First-principles data

We ran r2SCAN+U on NiCoGeO4 (Imma) and found that its modulus of rigidity is 84 GPa and its Young's modulus is 222 GPa. When A15 IrNb3 is calculated with r²SCAN, the modulus of rigidity is 111 GPa and the Young's modulus is 288 GPa. When Ga2Mn3V3 (No. 224) is calculated with r²SCAN, the modulus of rigidity is 79 GPa and the Young's modulus is 191 GPa. We ran r²SCAN on ThSe2 (P-62m) and found that its modulus of rigidity is 35 GPa and its Young's modulus is 94 GPa.